Computed values

1. MgCrZr2N4 [I4/mmm, tetragonal]: r2SCAN meta-GGA mean atomic volume 11.0 Å^3/atom
2. RbIn31 [I4/mmm, tetragonal], (201) facet: r2SCAN meta-GGA surface energy σ 0.32 J m-2
3. CuInSnSe4 [I-4, tetragonal]: r2SCAN+rVV10 density 5.57 g/cm3, formation energy with respect to competing phases 15 meV/atom, cohesive energy 3.47 eV per atom; vs measured: CuInSnSe4 (tetragonal): density = 5.58 g/cm³ (calculated from X-ray cell)
4. ordered Hf0.5Zr0.5O2 [P21, monoclinic]: r2SCAN meta-GGA bulk modulus 196 GPa
5. Be2BPN4 [I-42m, tetragonal]: DD-r2SCANH calculated VBM–CBM gap 5.76 eV
6. WSi2O7 [Pmma, orthorhombic]: r2SCAN meta-GGA Wulff-averaged surface energy 0.33 J m-2, area fraction of the dominant facet family in the Wulff shape 77 %, Wulff shape flatness 5.09, degree of elongation of the equilibrium particle shape 1.92, particle sphericity from the Wulff construction 0.51, formation energy E_f of 5 nm NPs -2.617 eV per atom
7. BeSiP2 [Pna21, orthorhombic]: r2SCAN meta-GGA density 2.46 g/cm3, formation energy with respect to competing phases 13 meV/atom, cohesive energy 4.25 eV per atom
8. Ag3TaTe4 [P-43m], interstitial H: the study of a defect in DD-RSH-CAM (with r2SCAN's lattice and size correction) donor ionisation energy E_C − E_D calculated with DD-RSH-CAM 1.56 eV, defect acceptor level above the VBM (DD-RSH-CAM) 0.95 eV, DD-RSH-CAM depth of the defect's deepest level from the nearer band edge 0.95 eV, H⁺ interstitial formation energy for E_F at the top of the valence band (DD-RSH-CAM, chemical potential set by H2 gas) 1.35 eV
9. Cu3Te2Se [P-3m1, trigonal], (0001) facet: r2SCAN meta-GGA E_vac − E_F 5.04 eV
10. BaAgScSe3 [Cmcm, orthorhombic]: HSE06 hybrid DFT calculated minimum direct band gap 2.01 eV
11. Hf6O11(CO3) [P-1, triclinic]: r2SCAN meta-GGA density 8.96 g/cm3, formation energy with respect to competing phases 46 meV/atom, cohesive energy 7.48 eV per atom
12. CaNi2Rh3 [P6/mmm, hexagonal], neutral Ca monovacancy (V_Ca), Ca-rich regime: r2SCAN meta-GGA formation energy 5.00 eV
13. PdHf15O32 [P1, triclinic]: HSE06 hybrid DFT bandgap calculated with spin–orbit coupling (SOC) 3.27 eV
14. Ti2Ir2PtZn [C2/m], (11-2) surface: RPBE DFT-RPBE CO adsorption energy -1.58 eV
15. InClF2 [Imma, orthorhombic]: r2SCAN+rVV10 net magnetic moment μ 0.00 Bohr magnetons per atom
16. Ga3Al4SbAs6 [R3, rhombohedral]: HSE06 hybrid DFT calculated VBM–CBM gap 1.98 eV